First-principles data

1. Sn3TiSc2Na2O12 (space group R3): HSE06 (remark: doubtful: it includes the strain energy of another functional's geometry) energy of mixing from NaScTi2O6 and NaScSn2O6 in the R3 structure 2.927 meV/atom
2. SnTi3Sc2Na2O12 (space group R3): r²SCAN energy of mixing from NaScTi2O6 and NaScSn2O6 in the R3 structure 17.43 meV/atom